Simulation summary

We ran r2SCAN on the (10-10) surface of Zr3N (P6322) and found that its specific surface energy is 1.99 J/m².
We ran r2SCAN+rVV10 on tetragonal V$_{5}$La$_{2}$Sb$_{3}$ (P4mm) and found that its V/N is 22.4 A^3/atom.
When hexagonal Al$_{2}$CaO$_{4}$ is calculated with HSE06, the calculated electronic band gap is 5.99 eV.
When rhombohedral Ti$_{2}$HfN$_{4}$ (R$\bar{3}$m) is calculated with r2SCAN, the density is 6.63 g/cm3, the energy above the convex hull of competing phases is 50 meV atom⁻¹ and the cohesive energy is 6.69 eV atom⁻¹.